Calculated properties

AlBN2 in P-6m2 (under 1 GPa pressure) was studied in GW (G₀W₀@LDA), where its calculated E_gap equals 3.64 eV. ordered InP0.25As0.5Sb0.25 in Pmm2 was studied in HSE06, where its calculated E_gap equals 0.23 eV. Within WC, ordered Sc0.5Al0.5N in P3m1 (under 3 GPa pressure) is found to have a calculated E_gap of 3.15 eV. Within r2SCAN, ecandrewsite (zinc metatitanate) is found to have a calculated E_gap of 3.46 eV. Experiment gives ZnTiO3 (R-3) a band gap of 3.06 eV. Within PBEsol, Nb2Ti3N5 in R-3m ([11-20], [0001] shear strain component = +2.4%) is found to have a calculated E_gap of 0.00 eV. Se in Pmma (+1.5% biaxial strain in the (001) plane) was studied in PBE+D3(BJ) (remark: doubtful: it relaxed to a cell whose proportions differ from the given one's by over 8%), where its calculated E_gap equals 0.00 eV. When unstrained Se (P3121) is measured, the band gap is 1.81 eV. Within GW (G₀W₀@PBE), ordered In0.5Ga0.5AlO3 in R3 (-2.4% isotropic strain within the (0001) plane) is found to have a calculated E_gap of 5.31 eV. Within HSE06@PBE, Bi6Te5Se in P3m1 (-3% biaxial strain in the (0001) plane, other dimensions held) (remark: doubtful: the k-points may have missed a band edge, or a crossing of bands) is found to have a calculated E_gap of 0.24 eV. ordered Hf0.5Ti0.5Si2 in F222 (under 7.5 GPa pressure) was studied in r2SCAN, where its calculated E_gap equals 0.00 eV. Th3Au4 in R-3 was studied in PBEsol, where its calculated E_gap equals 0.00 eV. Within PBE+D3(BJ), Mo3NbS7Se in P3m1 ((0001) biaxial strain, ε∥ = +1%, ε⊥ = 0) is found to have a calculated E_gap of 0.00 eV. Within PBE, an ultrathin sheet of InSbTe3 (+1% uniaxial strain along the shortest lattice vector) is found to have a calculated E_gap of 0.33 eV.